Computed values

Within PBEsol+D3, tetragonal SiGe4C (I-4m2, tetragonal) (under 3 GPa pressure) is found to have a mean atomic volume of 17.8 Å³ per atom.